{"compound": "SiSeS", "space_group": "P21/c", "method": "r2SCAN+rVV10", "frequency of the softest optical mode at the Brillouin-zone center [cm-1]": 58, "max. Gamma-point phonon frequency (incl. LO/TO splitting) [cm-1]": 599, "static dielectric constant perpendicular to the layers": 4.31}